{"compound": "Mg₂VN₃", "space_group": "Cmc2₁, No. 36", "method": "HSE06", "calculated smallest valence-to-conduction band separation at the same k-point [eV]": 3.42}
{"compound": "Ag2ZnSnTeSe3", "space_group": "Cm", "method": "HSE06", "calculated smallest valence-to-conduction band separation at the same k-point [eV]": 0.48, "bandgap calculated with spin–orbit coupling (SOC) [eV]": 0.41}